| formula | case | method | remark | result |
|---|---|---|---|---|
| amorphous SiO₂ surface with an OH density of 4.1 nm⁻² | reaction O-H* + RuCpEt(CO)2 → O-RuEt(CO)2* + CpH (RuCpEt(CO)2 = dicarbonyl(cyclopentadienyl)(ethyl)ruthenium) at a full inhibitor layer of (dimethylamino)trimethylsilane (bound by SiMe3(NMe2) + H* → SiC3H9* + C2H7N; 2.8 per nm²), less one molecule per cell,, 1.45 nm² surface unit cell, gas-phase pressure of 10 Pa | transition-state theory on r2SCAN+rVV10 | not checked against measurements; one patch of a glass that a learned potential made; the slab has a lower form; with estimated vibrations | base-10 logarithm of the per-site net rate in s⁻¹ at 150 °C, assuming no competing reactions -15.4; base-10 logarithm of the per-site net rate in s⁻¹ at 250 °C, assuming no competing reactions -12.1; base-10 logarithm of the per-site net rate in s⁻¹ at 350 °C, assuming no competing reactions -10.0 |
| bare Ru(0001) | reaction Ru(tmm)(CO)3 → Ru(tmm)(CO)2* + CO* (Ru(tmm)(CO)3 = tricarbonyl(trimethylenemethane)ruthenium) at a full inhibitor layer of N,N-dimethylaniline (bound by PhNMe2 → C8H10N* + ½ H2; 1.9 per nm²), less one molecule per cell,, 1.57 nm² cell, gas at 10 Pa | transition-state theory on rev-vdW-DF2//r2SCAN+rVV10 | not checked against measurements; with estimated vibrations | base-10 logarithm of the per-site net rate in s⁻¹ at 150 °C, assuming no competing reactions 4.2; base-10 logarithm of the per-site net rate in s⁻¹ at 250 °C, assuming no competing reactions 4.2; base-10 logarithm of the per-site net rate in s⁻¹ at 350 °C, assuming no competing reactions 4.1 |
| non-crystalline Si₃N₄ with 4.3 surface NH₂ and 4.3 surface NH per square nanometer | reaction Mo(CO)6 → MoC6O6(NH2)* (in which the surface's Si-N bond parts, with what it took from the surface in brackets) at a full inhibitor layer of butanoic acid (bound by nPrCOOH + NH2* → C4H7O2* + NH3; 4.3 per nm²), less one molecule per cell,, 1.16 nm² surface unit cell, gas-phase pressure of 10 Pa | transition-state theory on ωB97M-V//r2SCAN+rVV10 | not checked against measurements; its edge-sharing tetrahedra may be unusually reactive; one patch of a glass that a learned potential made; the slab has a lower form; with estimated vibrations | base-10 logarithm of the per-site net rate in s⁻¹ at 150 °C, assuming no competing reactions -16.0; base-10 logarithm of the per-site net rate in s⁻¹ at 250 °C, assuming no competing reactions -13.0; base-10 logarithm of the per-site net rate in s⁻¹ at 350 °C, assuming no competing reactions -11.9 |
| amorphous HfO₂ surface with an OH density of 6.7 nm⁻² | reaction O-H* + Mo(C6H6)2 → O-Mo(C6H6)(C6H6·H)*, 1.19 nm² surface unit cell, gas-phase pressure of 10 Pa | transition-state theory on HSE06-D3(BJ)//r2SCAN+rVV10 | r2SCAN+rVV10 missed its lab check on sticking probabilities; a lower path may exist; a structure isn't fully relaxed; one patch of a glass that a learned potential made; the product can fall back, so it assumes a further step that takes 1 s; with estimated vibrations | base-10 logarithm of the per-site net rate in s⁻¹ at 150 °C, assuming no competing reactions -16.0; base-10 logarithm of the per-site net rate in s⁻¹ at 250 °C, assuming no competing reactions -13.4; base-10 logarithm of the per-site net rate in s⁻¹ at 350 °C, assuming no competing reactions -13.1; base-10 logarithm of the per-site net rate in s⁻¹ at 450 °C, assuming no competing reactions -13.1 |
| clean (110) surface of tungsten | reaction Hf(MeCp)2Me(OMe) → C14H19HfO* + H* (by C-H scission; Hf(MeCp)2Me(OMe) = methoxo(methyl)bis(methylcyclopentadienyl)hafnium) at a full inhibitor layer of (dimethylamino)trimethylsilane (bound by SiMe3(NMe2) → SiC5H14N* + ½ H2; 2.0 per nm²), 1.48 nm² surface unit cell, gas-phase pressure of 10 Pa | transition-state theory on r2SCAN+rVV10 | not checked against measurements; assumes that the H is carried off; from a constrained structure, not a true saddle; the inhibitors move aside, over an unknown barrier; the top may be a constrained point on the way into the layer; with estimated vibrations | base-10 logarithm of the per-site net rate in s⁻¹ at 150 °C, assuming no competing reactions -6.1; base-10 logarithm of the per-site net rate in s⁻¹ at 250 °C, assuming no competing reactions -5.9; base-10 logarithm of the per-site net rate in s⁻¹ at 350 °C, assuming no competing reactions -5.7 |
| amorphous Al2O3 with 7.2 OH per nm² | reaction O-H* + Mo(NtBu)2(NMe2)2 → O-Mo(NtBu)2(NMe2)* + HNMe2 (Mo(NtBu)2(NMe2)2 = bis(tert-butylimido)bis(dimethylamido)molybdenum) at a full inhibitor layer of aniline (bound by aniline + OH* → C6H6N* + H2O; 4.5 per nm²), less one molecule per cell,, 1.11 nm² cell, gas at 10 Pa | transition-state theory on ωB97M-V//r2SCAN+rVV10 | not checked against measurements; crowded by its periodic images; from a constrained structure, not a true saddle; one patch of a glass that a learned potential made; the final products' energy is unknown; the slab has a lower form; with estimated vibrations | base-10 logarithm of the per-site net rate in s⁻¹ at 150 °C, assuming no competing reactions -67.2; base-10 logarithm of the per-site net rate in s⁻¹ at 250 °C, assuming no competing reactions -55.5; base-10 logarithm of the per-site net rate in s⁻¹ at 350 °C, assuming no competing reactions -47.5 |